Calculated properties

With r²SCAN, we obtain for Sb2Ti2O7 [Fd-3m, cubic] (on the lattice of Sb2Sn2O7) (remark: doubtful) a reciprocal of the direction-averaged inverse hole effective mass of 1.835 m_e.
With GGA-PBE, we obtain for B3Al2Sb5 [C2, monoclinic] a reciprocal of the direction-averaged inverse hole effective mass of 0.177 m_e.
Calculations on Mg3ZnS3Se [Pm, monoclinic] with GGA-PBEsol yield a reciprocal of the direction-averaged inverse hole effective mass of 0.506 m_e.
Calculations on Sc3In2N5 [R-3m, rhombohedral] (+1% uniaxial strain along [0001]) with GGA-PBEsol yield a reciprocal of the direction-averaged inverse hole effective mass of 0.401 m_e, an E_strained − E_unstrained of 1.192 meV atom⁻¹ and a longitudinal stress in uniaxial tension (+) or compression (−) of 3.470 GPa.
With GGA-PBE, we obtain for Sn2GeSiO8 [Imm2, orthorhombic] (-2.4% biaxial strain in the (001) plane) a reciprocal of the direction-averaged inverse hole effective mass of 1.366 m_e, an E_strained − E_unstrained of 12.37 meV atom⁻¹ and a mean in-plane stress (negative in compression) of -7.723 GPa.
Calculations on PtP2SnSe6 [C2, monoclinic] (+0.5% uniaxial strain along [001]) with r²SCAN+rVV10 yield a reciprocal of the direction-averaged inverse hole effective mass of 1.975 m_e.
Calculations on Ba3HfTi2O9 [Pmm2] (+2.4% biaxial strain in the (100) plane, other dimensions held) with GGA-PBE (remark: doubtful) yield a reciprocal of the direction-averaged inverse hole effective mass of 1.395 m_e.
With mBJ, we obtain for GaAlO3 [Cm] (-1% biaxial strain in the (001) plane) a reciprocal of the direction-averaged inverse hole effective mass of 3.711 m_e.